Simulation summary

Task: estimate the DD-PBE0 result for V_O defect in amorphous InGaZnO4 with a low density of 5.24 g/cm³ (168-atom sample no. 1, Fermi level at the conduction band minimum, against ½O2) (remark: a learned potential made the glass; not checked against measurements; corrected for the glass's own relaxation).
Answer: formation energy of the most stable site plus percolation barrier for migration, charge +2 5.29 eV